ferroelectric orthorhombic hafnia, La at the Hf position next to Si at the Hf position, lowest formation energy configuration for each q / DD-r2SCAN (remark: not checked against measurements) / relaxation volume (charge -1, Fermi level at the valence band top) 15.8 Å³ / relaxation volume (charge -1, Fermi level at the conduction band bottom) 14.0 Å³ / slope of the formation energy with tensile biaxial strain in the (001) plane (charge -1, Fermi level at the valence band top) -345 meV/% / slope of the formation energy with tensile strain under uniaxial stress along [100] (charge -1, Fermi level at the valence band top) -122 meV/%